Y2SiS [I41/amd]
functional: DFT (LDA)
remark: doubtful: it includes the strain energy of another functional's geometry
formation energy: -1.54 eV/atom

orthorhombic TlKS [Pnma]
functional: hybrid DFT (HSE06)
remark: doubtful: it includes the strain energy of another functional's geometry
formation energy: -0.75 eV/atom

monoclinic Ag3ICl2Br6 [C2/m]
functional: DFT (r2SCAN)
formation energy: -0.34 eV/atom

orthorhombic Pt2Cu [Cmcm]
functional: rMS-RPBEl
remark: doubtful: it includes the strain energy of another functional's geometry
formation energy: -0.11 eV/atom

Rb2AuCuTe2 [C2/m]
functional: DFT (PBEsol)
formation energy: -0.56 eV/atom

ZrIrNiAl [F-43m]
functional: BEEF-vdW
remark: doubtful: it includes the strain energy of another functional's geometry
formation energy: -0.76 eV/atom

monoclinic Ca2Mg3Au2Ga [Cm]
functional: WC
remark: doubtful: it includes the strain energy of another functional's geometry
formation energy: -0.54 eV/atom

orthorhombic BaAu2SnSe4 [I222]
functional: DFT (r2SCAN)
formation energy: -0.83 eV/atom